amorphous 1:3:6 indium-gallium-zinc oxide, O atom (bonded to 1 In, 1 Ga and 2 Zn at 1.79 to 2.35 Å), defect-free, quenched sample 3 by HSE06 on r²SCAN geometries (remark: such values missed their lab check; a learned potential made the glass) => electric quadrupole coupling constant C_Q of the O-17 nucleus -3.52 MHz
InGaZnO4 (amorphous), O atom (bonded to 1 In, 2 Ga and 1 Zn; 2.36 Å from the defect) at interstitial H (charge +1; as a hydroxyl; nearest metals In at 2.3 Å, Ga at 2.4 Å, In at 2.5 Å, Ga at 2.6 Å and Ga at 2.9 Å) by r2SCAN (remark: such values missed their lab check; a learned potential made the glass; the sign means little, as η is near 1) => electric quadrupole coupling constant C_Q of the O-17 nucleus -2.35 MHz, quadrupolar asymmetry parameter η_Q 0.96
amorphous In2O3, O atom (bonded to 4 In; 3.00 Å from the defect) at interstitial H (charge -1; as H on metal; nearest metals In at 1.9 Å, In at 2.0 Å, In at 2.8 Å, In at 2.8 Å and In at 3.1 Å) by HSE06 on r²SCAN geometries (remark: such values missed their lab check; a learned potential made the glass; usually not the lowest form at this charge; includes a lasting rearrangement of the glass) => electric quadrupole coupling constant C_Q of the O-17 nucleus -2.74 MHz
amorphous In-Zn oxide (In:Zn = 1:1), O atom (bonded to 4 In at 2.11 to 2.27 Å), defect-free, quenched sample 4 by r²SCAN with semicore states (remark: such values missed their lab check; a learned potential made the glass) => electric quadrupole coupling constant C_Q of the O-17 nucleus 1.12 MHz